Calculated properties

tin at the Σ7 (321)[-111] symmetric tilt grain boundary in fcc rhodium, one solute per 0.81 nm² of boundary area
functional: RPBE
remark: the same calculation in r2SCAN missed its lab check
impurity segregation energy from substitutional solution in bulk rhodium, energetically most favourable site (negative if bound): -0.30 eV